[DFT-PBEsol] CO₂ (carbon dioxide) (space group P4₂/mnm, tetragonal), under 9 GPa: enthalpy relative to the P6222 structure = 751.8 meV/atom
[DFT-r2SCAN] SiO₂ (silica) (space group P3₁21, trigonal), under 5 GPa (remark: doubtful: it includes the strain energy of another functional's geometry): enthalpy relative to the P6222 structure = -51.06 meV/atom